DFT results

initially bare cubic TaN(100), after adsorbing 7.8 F per nm², 0.77 nm² cell; r²SCAN+rVV10 (remark: from a provisional projection; r2SCAN+rVV10's magnetism here may be an artefact; the starting surface has a lower form); bond-averaged F-Ta ICOHP for added F atoms with Ta coordination number 1 -7.21 eV; ⟨ICOBI⟩(F–Ta), added F, CN_Ta = 1 0.83
OH-terminated amorphous Ta₂O₅ (restructured, HF uptake of 4.7 molecules nm⁻²), 1.27 nm² supercell; r²SCAN+rVV10 (remark: a rebuilt layer, which a real surface needn't reach; from a provisional projection; one patch of a glass that a learned potential made); bond-averaged F-Ta ICOHP for added F atoms with Ta coordination number 1 -5.98 eV; ⟨ICOBI⟩(F–Ta), added F, CN_Ta = 1 0.67